First-principles data

formula, symmetry, theory, lattice constant a [Å], unit-cell edge length b [Å], c-axis length [Å], density [g/cm^3], mean NN distance [Å], β (conventional cell) [degrees]
In6Te2S, "C2/m, monoclinic", DFT-r2SCAN, 13.36, 4.297, 9.268, 6.106, 2.978, 93.41